Simulation summary

SbTaCl8 (#3) by PBE+D3(BJ) → computed smallest direct gap 2.006 eV